Calculated properties

| formula | space group | theory | result |
|---|---|---|---|
| CaPd₂Ga₂ | #139 | DFT-r2SCAN | average partial charge on calcium by Bader partitioning 1.44 e; average partial charge on palladium by Bader partitioning -0.71 e; average partial charge on gallium by Bader partitioning -0.01 e |
| Cs₂PdI₂Br₄ | #139 | r²SCAN+rVV10 | average partial charge on cesium by Bader partitioning 0.85 e; average partial charge on palladium by Bader partitioning 0.48 e; average partial charge on iodine by Bader partitioning -0.12 e; average partial charge on bromine by Bader partitioning -0.49 e |
| Y₃Pd₇P₄ | #12 | DFT-r2SCAN | average partial charge on yttrium by Bader partitioning 1.80 e; average partial charge on palladium by Bader partitioning -0.36 e; average partial charge on phosphorus by Bader partitioning -0.72 e |
| Sc5Ni4Ir | P4/mmm | DFT-r2SCAN | average partial charge on scandium by Bader partitioning 1.52 e; average partial charge on nickel by Bader partitioning -1.45 e; average partial charge on iridium by Bader partitioning -1.79 e |
| BaYCo₄P₄ | #123 | DFT-r2SCAN | average partial charge on barium by Bader partitioning 1.30 e; average partial charge on yttrium by Bader partitioning 1.72 e; average partial charge on cobalt by Bader partitioning 0.07 e; average partial charge on phosphorus by Bader partitioning -0.83 e |
| MgFeSi₂O₆ | #15 | r²SCAN+U | average partial charge on magnesium by Bader partitioning 1.77 e; average partial charge on iron by Bader partitioning 1.52 e; average partial charge on silicon by Bader partitioning 3.32 e; average partial charge on oxygen by Bader partitioning -1.66 e |
| Rb₂BeHfSe₄ | #70 | r²SCAN+rVV10 | average partial charge on rubidium by Bader partitioning 0.83 e; average partial charge on beryllium by Bader partitioning 1.61 e; average partial charge on hafnium by Bader partitioning 1.90 e; average partial charge on selenium by Bader partitioning -1.30 e |
| PuI2Br6 | C2/c | r²SCAN+rVV10 | average partial charge on plutonium by Bader partitioning 2.04 e; average partial charge on iodine by Bader partitioning 0.25 e; average partial charge on bromine by Bader partitioning -0.42 e |
| PbC₁₂N₄H₁₀Cl₂ | #2 | r²SCAN+rVV10 | average partial charge on lead by Bader partitioning 1.32 e; average partial charge on carbon by Bader partitioning 0.29 e; average partial charge on nitrogen by Bader partitioning -1.08 e; average partial charge on hydrogen by Bader partitioning 0.10 e; average partial charge on chlorine by Bader partitioning -0.70 e |
| Pd2Cu2Ag2Au | C2/m | DFT-r2SCAN | average partial charge on palladium by Bader partitioning -0.16 e; average partial charge on copper by Bader partitioning 0.27 e; average partial charge on silver by Bader partitioning 0.08 e; average partial charge on gold by Bader partitioning -0.38 e |
| CsPaV₂O₈ | #164 | DFT-r2SCAN | average partial charge on cesium by Bader partitioning 0.92 e; average partial charge on protactinium by Bader partitioning 3.09 e; average partial charge on vanadium by Bader partitioning 2.27 e; average partial charge on oxygen by Bader partitioning -1.07 e |
| Ce2PdSi3 | P6/mmm | DFT-r2SCAN | average partial charge on cerium by Bader partitioning 1.50 e; average partial charge on palladium by Bader partitioning -1.17 e; average partial charge on silicon by Bader partitioning -0.61 e |
| Sc₂HfCo₂ | #15 | DFT-r2SCAN | average partial charge on scandium by Bader partitioning 1.47 e; average partial charge on hafnium by Bader partitioning 0.63 e; average partial charge on cobalt by Bader partitioning -1.78 e |
| HfTaCo4 | F-43m | DFT-r2SCAN | average partial charge on hafnium by Bader partitioning 1.48 e; average partial charge on tantalum by Bader partitioning 0.86 e; average partial charge on cobalt by Bader partitioning -0.58 e |
| Zr₃CS₃ | #11 | DFT-r2SCAN | average partial charge on zirconium by Bader partitioning 1.94 e; average partial charge on carbon by Bader partitioning -2.21 e; average partial charge on sulfur by Bader partitioning -1.21 e |
| AuTa2S4 | Imm2 | DFT-r2SCAN | average partial charge on gold by Bader partitioning 0.22 e; average partial charge on tantalum by Bader partitioning 1.76 e; average partial charge on sulfur by Bader partitioning -0.94 e |
| NdRuSi3 | I4mm | DFT-r2SCAN | average partial charge on neodymium by Bader partitioning 1.57 e; average partial charge on ruthenium by Bader partitioning -1.52 e; average partial charge on silicon by Bader partitioning -0.02 e |
| tristrontium diantimonide | #164 | r²SCAN+rVV10 | average partial charge on strontium by Bader partitioning 1.38 e; average partial charge on antimony by Bader partitioning -2.06 e |
| Ti₄V₄Mo₃ | #12 | DFT-r2SCAN | average partial charge on titanium by Bader partitioning 0.85 e; average partial charge on vanadium by Bader partitioning 0.06 e; average partial charge on molybdenum by Bader partitioning -1.21 e |
| BaPd₄Si₂ | #136 | DFT-r2SCAN | average partial charge on barium by Bader partitioning 1.20 e; average partial charge on palladium by Bader partitioning -0.48 e; average partial charge on silicon by Bader partitioning 0.35 e |
| molybdic oxide | #7 | r²SCAN+rVV10 | average partial charge on molybdenum by Bader partitioning 2.83 e; average partial charge on oxygen by Bader partitioning -0.94 e |
| CaNi₂Si₂ | #129 | DFT-r2SCAN | average partial charge on calcium by Bader partitioning 1.37 e; average partial charge on nickel by Bader partitioning -0.71 e; average partial charge on silicon by Bader partitioning 0.02 e |
| YMgAgZn | F-43m | DFT-r2SCAN | average partial charge on yttrium by Bader partitioning 1.55 e; average partial charge on magnesium by Bader partitioning 1.49 e; average partial charge on silver by Bader partitioning -1.68 e; average partial charge on zinc by Bader partitioning -1.36 e |
| Ba₂AgPuO₆ | #87 | r²SCAN+U | average partial charge on silver by Bader partitioning 0.79 e; average partial charge on barium by Bader partitioning 1.62 e; average partial charge on plutonium by Bader partitioning 2.65 e; average partial charge on oxygen by Bader partitioning -1.11 e |